First-principles data

When O-site As (As_{O}) in monoclinic hafnia (charge 0, spin 1/2, on the O site with 3 Hf at a mean 2.08 Å, about C1 symmetry, nucleus: O with 3 Hf at 2.02 to 2.27 Å, 2.64 Å from the atom with the most spin) is calculated with r2SCAN on HSE06 geometries (remark: this charge is never the stable one), the ¹⁷O quadrupolar coupling constant C_Q is 0.62 MHz and the integrated spin magnetization in the atom's Voronoi volume is 0.073 electrons.
When interstitial Ag in alpha-quartz SiO2 [P3221] (charge 0, spin 1/2, about C2 symmetry, nucleus: O with 2 Si at 1.62 Å, 4.57 Å from the atom with the most spin, mean of 2 alike) is calculated with r2SCAN on HSE06 geometries (remark: this charge is never the stable one), the ¹⁷O quadrupolar coupling constant C_Q is -4.57 MHz and the integrated spin magnetization in the atom's Voronoi volume is 0.007 electrons.
We ran r2SCAN on HSE06 geometries on a vacancy of Al next to interstitial H in α-Al2O3 [R-3c] (charge 0, spin 1, about C1 symmetry, nucleus: O with 3 Al at 1.80 to 1.88 Å, 2.8 Å from the atom with the most spin) (remark: the ground state is unsure) and found that its ¹⁷O quadrupolar coupling constant C_Q is -1.39 MHz and its integrated spin magnetization in the atom's Voronoi volume is 0.094 electrons.
We ran r2SCAN on HSE06 geometries on Zn on In's site next to a vacancy of In in bixbyite In2O3 [Ia-3] (charge -1, spin 1/2, on the In site with 6 O at a mean 2.18 Å and the In site with 6 O at a mean 2.19 Å, about C1 symmetry, nucleus: O with 1 O at 1.31 Å and 1 In at 2.47 Å, with the most spin) and found that its ¹⁷O quadrupolar coupling constant C_Q is 15.2 MHz and its integrated spin magnetization in the atom's Voronoi volume is 0.532 electrons.